Simulation summary

formula & space group & case & functional & result \\
\hline
SrNiSn$_{2}$ & No. 63 & - & r2SCAN+rVV10 & elongation of the equilibrium crystal shape 1.07; equilibrium morphology flatness 1.11; surface area fraction of the dominant form on the equilibrium crystal shape 34 %; mean surface energy of the equilibrium morphology 0.97 J/m^2; formation energy of a 5-nanometer particle -0.366 eV atom⁻¹; degree of sphericity of the equilibrium crystal habit 0.96 \\
LiSnCl3 & R3c & - & r2SCAN+rVV10 & density 3.17 g/cm³; energy relative to competing phases 19 meV atom⁻¹; atomisation energy per atom 3.37 eV atom⁻¹ \\
Sc$_{4}$ZnGa$_{3}$ & No. 166 & - & DFT-r2SCAN & density 5.08 g/cm³; energy relative to competing phases 31 meV atom⁻¹; atomisation energy per atom 3.86 eV atom⁻¹; N(E$_{F}$) 0.45 per eV per atom \\
Sc$_{3}$MgIr$_{4}$ & No. 229 & - & DFT-r2SCAN & mean surface energy of the equilibrium morphology 2.23 J/m^2; equilibrium morphology flatness 1; elongation of the equilibrium crystal shape 1; degree of sphericity of the equilibrium crystal habit 0.97; formation energy of a 5-nanometer particle -0.684 eV atom⁻¹ \\
Ag$_{3}$ZnF$_{6}$ & No. 14 & - & DFT-HSE06 & theoretical smallest direct band-gap energy E$_{g}$,dir 1.63 eV \\
AgIn3As2S2 & P-4m2 & - & DFT-HSE06 & theoretical smallest direct band-gap energy E$_{g}$,dir 0.68 eV \\
BiGeTe$_{3}$ & No. 148 & v$_{\mathrm{Te}}^{0}$ defect & r2SCAN+D4 & change in net spin moment caused by a single vacancy 0.00 μB \\
In$_{2}$SiSe & No. 122 & - & r2SCAN+rVV10 & total magnetic moment per atom 0.00 μ_B/atom \\